Computed values

| formula | system | method | remark | result |
|---|---|---|---|---|
| dehydrated amorphous SiO2 with 1.4 free OH groups per nm² and strained, exposed Si atoms | reaction [C6H5N]H* + HfCl4 → [C6H5N]HfCl3* + HCl at a full inhibitor layer of aniline (bound by aniline → C6H6N* + H*; 1.4 per nm²), less one molecule per cell,, 1.45 nm² cell | ωB97M-V//r2SCAN+rVV10 | not checked against measurements; an unconfirmed saddle; one patch of a glass that a learned potential made; the slab has a lower form | ΔE‡ relative to the separated reactants 0.40 eV; barrier height measured from the adsorbed state 1.85 eV |
| bare Ru(0001) | reaction Hf(MeCp)2Me(OMe) → C14H19HfO* + H* (by C-H scission; Hf(MeCp)2Me(OMe) = methoxo(methyl)bis(methylcyclopentadienyl)hafnium) at a full inhibitor layer of trimethoxy(propyl)silane (bound by Si(nPr)(OMe)3 → SiC6H15O3* + ½ H2; 1.9 per nm²), less one molecule per cell,, 1.57 nm² cell | rev-vdW-DF2//r2SCAN+rVV10 | not checked against measurements; an unconfirmed saddle; other bonds change too | ΔE‡ relative to the separated reactants -0.45 eV; barrier height measured from the adsorbed state 0.96 eV; ΔE‡ shift of the TS level by the inhibitor (inhibited − uninhibited, best site on each) 1.28 eV |
| bare Mo(110) | reaction Hf(NMe2)4 → Hf(NMe2)3* + NMe2* (Hf(NMe2)4 = tetrakis(dimethylamido)hafnium) at a full inhibitor layer of butylphosphonic acid (bound by BuPO3H2 → PC4H10O3* + ½ H2; 5.9 per nm²), less one molecule per cell,, 1.54 nm² cell | optB88-vdW//r2SCAN+rVV10 | not checked against measurements; a structure isn't fully relaxed; a surface atom is drawn up, over an unknown barrier; from a constrained structure, not a true saddle; the inhibitors move aside, over an unknown barrier; the reference layer relaxed to a lower form | ΔE‡ relative to the separated reactants 8.56 eV; barrier height measured from the adsorbed state 9.38 eV; ΔE‡ shift of the TS level by the inhibitor (inhibited − uninhibited, best site on each) 11.32 eV |
| bare W(110) | reaction Hf(NMe2)4 → C8H23HfN4* + H* (by C-H scission; Hf(NMe2)4 = tetrakis(dimethylamido)hafnium) at a full inhibitor layer of 2,2,6,6-tetramethyl-3,5-heptanedione (enol) (bound by Hthd → C11H19O2* + ½ H2; 1.3 per nm²), 1.48 nm² cell | optB88-vdW//r2SCAN+rVV10 | not checked against measurements | ΔE‡ relative to the separated reactants 0.06 eV; barrier height measured from the adsorbed state 1.14 eV; ΔE‡ shift of the TS level by the inhibitor (inhibited − uninhibited, best site on each) 2.99 eV |